DFT results

When the point defect Si<sub>P</sub> (next to 2 Al and 2 In) in ordered In<sub>0.4</sub>Al<sub>0.6</sub>P<sub>0.8</sub>As<sub>0.2</sub> (Imm2) (25% Si) is calculated with PBEsol, the lattice parameter a is 3.915 Å, the unit-cell parameter b is 20.39 Å, the cell length c is 5.806 Å, the average of the 4 shortest interatomic distances from the doping site is 2.560 Å and the ΔV/V (per-atom volumes) is 1.992 %. We ran PBE on C substituting for As in Li4Zn4AsP3 (P-43m) (1 in 4) and found that its lattice parameter a is 5.741 Å, its average of the 8 shortest interatomic distances from the doping site is 2.245 Å and its ΔV/V (per-atom volumes) is -3.116 %. We ran PBE on SnGe2Se2Te (P3m1) and found that its lattice parameter a is 4.147 Å, its cell length c is 10.71 Å, its density is 5.722 g/cm^3, its ⟨d<sub>NN</sub>⟩ is 2.802 Å and its minimum distance between any two atoms is 2.721 Å. We ran PBE+D3(BJ) on a Pb-on-Sb substitution (Pb_Sb) (next to 2 S, 1 Se and 3 Te) in Sb2SeSTe (P2/m) (1 in every 16 substituted) and found that its lattice parameter a is 7.053 Å, its unit-cell parameter b is 4.057 Å, its cell length c is 9.742 Å, its average of the 6 shortest interatomic distances from the doping site is 3.080 Å and its ΔV/V (per-atom volumes) is 0.017 %. We ran PBE on FeCoNi<sub>2</sub> (Pmm2) and found that its lattice parameter a is 2.494 Å, its unit-cell parameter b is 3.518 Å, its cell length c is 5.062 Å, its density is 8.679 g/cm^3, its ⟨d<sub>NN</sub>⟩ is 2.480 Å and its minimum distance between any two atoms is 2.472 Å. We ran r2SCAN on TlYS2 (R-3m) and found that its lattice parameter a is 4.018 Å and its cell length c is 22.50 Å. In the lab, it shows a = 4.04, c = 22.47 Å (alpha-NaFeO2 type). When the point defect Mn<sub>Sc</sub> (site 3 of 3) in YSc<sub>5</sub>N<sub>6</sub> (C2/m) (1 in 15) is calculated with PBE, the lattice parameter a is 10.68 Å, the unit-cell parameter b is 3.223 Å, the cell length c is 9.107 Å, the average of the 6 shortest interatomic distances from the doping site is 2.171 Å and the ΔV/V (per-atom volumes) is -1.758 %. When GaBPAs (R3m) is calculated with PBEsol, the lattice parameter a is 3.580 Å and the cell length c is 18.11 Å.